## IrNiSi4 (R-3m), +0.8% uniaxial strain along [0001]
LAK results
DOS within ~0.2 eV of EF: 0.180 states/eV per atom